First-principles data

1. Zr3Fe2Rh (P4/mmm), (101) surface, 12.0 Å film: PBEsol surface energy 2.42 J/m2
2. Ag3Cu4 (Cm), (010) surface, 5.5 Å film: EAM (force field) surface energy 1.23 J/m2